First-principles data

TASK gives C replacing O near the interface of an amorphous SiO₂ layer on amorphous InGaZnO₄ (1.2 Å into the a-SiO₂ from interface 1) (remark: one site in one model; one charge is only metastable; the same calculation in HSE06 missed its lab check) a -1/-2 trap level above the valence band edge of amorphous InGaZnO₄ of 3.36 eV.